First-principles data

1. argon [P6₃/mmc, #194], under 3 GPa: optB86b-vdW lowest optical phonon at the zone centre (negative if imaginary) 67.58 cm⁻¹